Formula & Symmetry & System & Theory & Remark & Result \\
\hline
non-crystalline In-Ga oxide of metal composition In:Ga = 1:1 & - & Ga atom (bonded to 4 O; 3.15 Å from the defect) at an O vacancy (charge +2; the missing O was bonded to 2 In and 1 Ga; nearest metals In at 2.1 Å, In at 2.7 Å, Ga at 3.0 Å, Ga at 3.0 Å and Ga at 3.2 Å) & LAK on r2SCAN geometries & such values missed their lab check; a learned potential made the glass; includes a lasting rearrangement of the glass & quadrupole coupling C_Q of ⁷¹Ga 12.9 MHz \\
substitutional N on an O site near the amorphous Al$_{2}$O$_{3}$/amorphous InGa$_{3}$Zn$_{2}$O$_{8}$ interface & - & at a depth of 6.3 Å in amorphous InGa$_{3}$Zn$_{2}$O$_{8}$ from interface 1, with 1 Ga, 2 In and 1 Zn nearest neighbors & HISS & one site in one model; includes a wider rearrangement of the stack; a lower state of another sort isn't counted; not converged with the cell's size; an unsure charge correction; the same calculation in HSE06 missed its lab check & effective correlation energy U (charge +4) -0.06 eV \\
surface reaction SiClI_ads → SiI_ads + Cl_ads on Ti$_{5}$Si$_{3}$(0001), Si/Ti termination & - & - & rev-vdW-DF2 & not checked against measurements; the program warned about an electronic state & reaction energy (each species adsorbed separately) -0.95 eV \\
4H-SiC & P63mc & B on C's site next to Si on C's site, in its lowest form at each charge & r²SCAN & not checked against measurements & lowest principal value of the elastic dipole (positive if it expands the crystal) (charge -1, Fermi level at the valence band top) 27.2 eV; middle principal value of the elastic dipole (positive if it expands the crystal) (charge -1, Fermi level at the valence band top) 28.5 eV; highest principal value of the elastic dipole (positive if it expands the crystal) (charge -1, Fermi level at the valence band top) 33.1 eV \\
Cu & Fm-3m & substitutional-interstitial Ni-B pair (Ni on the Cu site), supercell of 108 sites, pair distance 1.84 Å, 4 shared host neighbours, B with 5 neighbouring Cu & r²SCAN & - & magnetic moment of Ni 0.00 μB; magnetic moment of B 0.00 μB \\
amorphous multicomponent oxide with In, Ga and Zn cations in a mole ratio of 1:1:2 & - & O atom (bonded to 2 In and 1 Zn; 2.81 Å from the defect) at an O vacancy holding two H (charge 0; as two H on metals; the missing O was bonded to 1 Ga and 2 Zn; nearest metals Ga at 1.9 Å, Zn at 1.9 Å, Zn at 2.1 Å, Zn at 3.1 Å and Ga at 3.3 Å) & r²SCAN & such values missed their lab check; a learned potential made the glass & quadrupole coupling C_Q of ¹⁷O 5.22 MHz; field-gradient asymmetry η 0.64 \\
abstraction reaction Al(C$_{2}$H$_{5}$)$_{3}$ + Cl → Al(CH$_{3}$CH)(C$_{2}$H$_{5}$)$_{2}$ + HCl in the gas phase & - & - & ωB97M-V//ωB97X-D3(BJ) & - & reaction enthalpy at 298 K -45.4 kJ/mol; Gibbs energy of reaction at 100 °C and 1 bar -57.3 kJ/mol; Gibbs energy of reaction at 200 °C and 1 bar -60.8 kJ/mol; Gibbs energy of reaction at 300 °C and 1 bar -64.3 kJ/mol; Gibbs energy of reaction at 400 °C and 1 bar -67.8 kJ/mol \\
Nb at an W site in a-W$_{64}$B$_{20}$N$_{16}$ & - & average over sites & RPBE on r2SCAN geometries & not checked against measurements; a learned potential made the glass; sites were chosen for an easy hop of the host's atom & binding energy to a neighbouring W vacancy (positive if they attract) 0.43 eV; barrier to hop into a neighbouring W vacancy 0.47 eV; activation energy of the vacancy hop relative to W's own (barrier difference less binding) -0.72 eV \\
substitutional N on an O site near the amorphous HfO$_{2}$/amorphous InGaZn$_{4}$O$_{7}$ interface & - & within non-crystalline InGaZn$_{4}$O$_{7}$, 0.5 Å from interface no. 1 & TASK & one site in one model; the glass itself may hold the carrier; the defect moves or rebonds away from this site; its depth differs with its charge; the same calculation in HSE06 missed its lab check & transition level above valence band of amorphous InGaZn4O7 (+5/+3) 0.49 eV \\
the gas-phase dissociative electron attachment e⁻ + Pt(OH)(hfac) → Pt(OH) + hfac⁻ & - & hfac: hexafluoroacetylacetonato & ωB97M-V//ωB97X-D3(BJ) & not checked against measurements & thermochemical threshold energy at 0 K -0.47 eV \\
Mo(110), with half a layer of O in threefold hollows (2×1) & - & band of the in-plane vibration of H bonded to three Mo (mixed with the up-and-down vibration of H bonded to three Mo; the higher in wavenumber of 2 such; one mode per cell) at the reacting site after the step NH3 → NH2* + H* (NH3 dissociates at a bond to H), 1.1 nm² cell & rev-vdW-DF2 & not checked against measurements; the product may have lower forms & infrared intensity (per cell, field normal to the surface) 0.9 km/mol \\
wurtzite BeO & P6$_{3}$mc & Sc replacing Be & r²SCAN & may be far off, from a poor partition & Bader charge of the Sc atom (defect charge +1) 2.01 e; Bader charge of the Sc atom (defect charge 0) 1.53 e; Bader charge of the Sc atom (defect charge -1) 1.11 e; Bader charge of the Sc atom (defect charge -2) 1.29 e; Bader charge of the Sc atom (defect charge -3) 1.38 e \\